Computed values

At the LAK on r2SCAN geometries level, beta-Ga2O3 (C2/m) containing 1.6×10²¹ tantalum atoms per cubic centimeter in place of 4.17% of its gallium atoms (r2SCAN cell dimensions of the dopant-free crystal, periodic neutral dopants on 6-coordinate sites with O ligands, local point group m, spin-orbit effects excluded) (remark: not checked against measurements) shows a mean energy of the second-lowest majority-spin Ta d level in the conduction band relative to the VBM of 5.00 eV, a lower band edge of the next-to-lowest majority-spin Ta d level inside the conduction band, above E_V of 4.86 eV, a maximum energy of the second-lowest majority-spin Ta d level within the conduction band above the VBM of 5.25 eV, an occupation of the second-lowest resonant Ta d level in the conduction band, spin-majority channel of 0.0 % and a fraction of the second-lowest majority-spin Ta d conduction-band state localized on Ta of 72 %.